Simulation summary

compound  space group  system  method  remark  result
beta-gallium monoselenide  P63/mmc  two-dimensional crystal, 3 layers thick  r2SCAN+D3(BJ)  -  mean distance to the closest neighbouring atom 2.444 Å; separation of the outermost nuclei along the surface normal 20.94 Å; average spacing between neighboring layers 8.092 Å
Na2CoAlO4  C2/m  neutral Co vacancy, 32-atom cell  GGA-PBEsol  -  net spin magnetisation per cell 3 Bohr magnetons; maximum site-projected spin moment 0.780 Bohr magnetons
YScAlN3  P3m1  -  PET-OMAD-S (machine-learned potential)  -  ΔHf -1.6 eV atom⁻¹
Zn2SSe  P-4m2  -  B3LYP  -  computed maximum gap around the Fermi energy 2.864 eV; computed energy gap between occupied and unoccupied states 2.864 eV
gallium mononitride  -  sulfur-for-nitrogen substitution, substitution level 1/18  GGA-PBEsol  -  substitutional energy 2.4 eV
In3P2Sb  P3m1  (11-20)-oriented surface, 4.4-Å-thick slab  GGA-PBE  -  mean distance to the closest neighbouring atom 2.572 Å; slab thickness between the outermost nuclei 3.293 Å; minimum distance between any two atoms 2.515 Å
Pb4TeSe3  -  sheet  rev-vdW-DF2  doubtful  electron affinity χ 3.4 eV
In3GaO6  R3  neutral vacancy on the indium sublattice (site 3 of 3), supercell of 40 atoms  GGA-PBE  -  net spin magnetisation per cell 2.997 Bohr magnetons; maximum site-projected spin moment 0.432 Bohr magnetons
In3Al3SbP2As3  P31m  (10-10)-oriented surface, 18.6-Å-thick slab  HSE06@PBE  -  computed minimum direct energy gap 1.655 eV
GeSeS  Cc  -  GGA-PBE  -  mean atomic volume 32 Å³/atom
Ti3Se4Te2  P-3m1  -  r2SCAN+rVV10  -  density of electronic states g(E) within roughly 0.4 eV on either side of the Fermi level 0.354 states/eV per atom
FeCoPtNi  P4/mmm  neutral vacancy on the cobalt sublattice, 32-atom supercell, referenced to the pure elements  GGA-PBE  -  formation energy E_f 1.8 eV
SnGe7Si4  P3m1  -  r²SCAN  -  unit-cell edge length a 3.987 Å; unit-cell edge length c 19.82 Å
Hf2Zr2CN3  R-3m  neutral vacancy on the nitrogen sublattice (next to 6 Zr), 32-atom supercell, referenced to the pure elements  GGA-PBEsol  doubtful  formation energy E_f 3.6 eV
InBPSb  P3m1  (11-20)-oriented surface, 7.9-Å-thick slab  PBE+D3  -  VBM depth below vacuum 4.7 eV
Na2Sb4O11  R-3c  neutral vacancy on the oxygen sublattice (site 3 of 3), 34-atom supercell, referenced to the pure elements  r²SCAN  -  formation energy E_f 3.7 eV
Sc3InN4  Pm-3m  -  GGA-PBEsol  -  bulk modulus 204 GPa
SnSSe  R3m  neutral vacancy on the tin sublattice (site 2 of 2), supercell of 24 atoms  GGA-PBEsol  doubtful: the moment doesn't fit the electron count, so bands are partly filled on this k-mesh  net spin magnetisation per cell 2.364 Bohr magnetons; maximum site-projected spin moment 0.205 Bohr magnetons
Sc3Al2N5  C2/m  -  PET-MAD-S 1.6 (machine-learned potential)  -  bulk modulus 212 GPa
SnGeSeTe  R3m  (0 1 0)-oriented surface, 8.4-Å-thick slab  PW91  -  computed band gap 0.6 eV
Ba2BiSbS6  C2/m  -  GGA-PBE  -  unit-cell edge length a 12.49 Å; unit-cell parameter b 7.199 Å; unit-cell edge length c 7.445 Å; calculated density 4.786 g/cm3; mean distance to the closest neighbouring atom 2.688 Å; β (conventional cell) 124.2 °
Sb8Se6Te5S  -  two-dimensional crystal  HSE  doubtful: a label or description may not fit the structure that was computed  computed band gap 0.9 eV
Hf2CSi  Pmn21  (1 0 0)-oriented surface, 9.6-Å-thick slab  GGA-PBE  doubtful: it includes the strain energy of another functional's geometry  specific surface energy 1.9 J/m2
AlB2N3  Cm  -  GGA-PBE  -  unit-cell edge length a 4.641 Å; unit-cell parameter b 7.937 Å; unit-cell edge length c 3.233 Å; calculated density 2.751 g/cm3; mean distance to the closest neighbouring atom 1.522 Å; mean interatomic distance between aluminum and its 4 nearest neighbouring atoms 1.901 Å